Calculated properties

[HISS] AuNi5Te8 (I-4m2), Co substituting for Ni (4-fold site), 1 in 10: density of states within about 0.4 eV of the Fermi energy = 0.427 states/eV per atom
[PET-OMat-S (machine-learned potential)] Fe2CoNi5 (Cmmm): polycrystalline transverse sound velocity = 3.301 km s⁻¹, Debye temperature (elastic) = 491.7 K
[HISS] Ga5NPAs3 (Imm2), (100) surface, 7.6 Å film: theoretical energy band gap = 1.24 eV
[r2SCAN meta-GGA] La2PdZn (P21/m, no. 11): density of states within about 0.4 eV of the Fermi energy = 0.907 states/eV per atom
[DFT (PBEsol)] RbAg2FeV2O8 (P-3, no. 147), neutral Rb_Ag center, calculated in a cell of 42 atoms (remark: not the ground state): theoretical maximum gap around the Fermi energy = 0.677 eV, theoretical HOMO-LUMO gap = 0.677 eV
[r2SCAN meta-GGA] AgCd2GaO4(100) (I-42m, no. 121), 7.7-Å-thick slab: E_vac − E_VBM = 6.89 eV
[DFT-LDA] SrRhCoSi2(100) (I-4m2, no. 119), 4.0-Å-thick slab: density of states within about 0.2 eV of the Fermi energy = 0.777 states/eV per atom
[MS0] Pb2STe (Pmc21, no. 26), Bi_Pb center (6-fold site), 1 out of 16 (remark: doubtful: it includes the strain energy of another functional's geometry): substitution energy = 1.04 eV